DFT results

Calculations on a neutral In vacancy in YSc2InN4 [C2/m] (32-atom cell, μi = μi(pure element)) with GGA-PBE yield a defect formation enthalpy ΔHf of 4.14 eV.

Calculations on a neutral S vacancy (site 2 of 2) in Pb3Sn3S3Te2Se [Cm] (36-atom cell, μi = μi(pure element)) with PET-OMAD-S (machine-learned potential) yield a defect formation enthalpy ΔHf of 1.85 eV.

With MACE-MPA-0 (machine-learned potential), we obtain for a neutral Cu vacancy in HgBa2CuO4 [P4/mmm] (32-atom cell, μi = μi(pure element)) a defect formation enthalpy ΔHf of 0.93 eV.

Calculations on a neutral P-on-As antisite in ordered InP0.5As0.25Sb0.25 [Pm] (32-atom cell, μi = μi(pure element)) with GGA-PBEsol yield a defect formation enthalpy ΔHf of 0.02 eV.

With GGA-PBEsol, we obtain for a neutral Sb-on-Al antisite in AlSb [F-43m] (32-atom cell, Al-rich) a defect formation enthalpy ΔHf of 1.93 eV.

With SevenNet-l3i5 (machine-learned potential), we obtain for a neutral Li interstitial in MgZnO2 [R-3m] (under +2.4% of biaxial strain in the (0001) plane ({111} on the underlying cubic axes), 28-atom cell, from the pure elements) a defect formation enthalpy ΔHf of 1.80 eV.

With GGA-PBE, we obtain for a neutral Ge vacancy in ordered TiPtGe0.5Si0.5 [R3m] (24-atom cell, μi = μi(pure element)) (remark: doubtful: it includes the strain energy of another functional's geometry) a defect formation enthalpy ΔHf of 3.58 eV.

With SevenNet-l3i5 (machine-learned potential), we obtain for a neutral O vacancy in ordered Mg0.25Zn0.75O [I-42m] (32-atom cell, μi = μi(pure element)) a defect formation enthalpy ΔHf of 4.50 eV.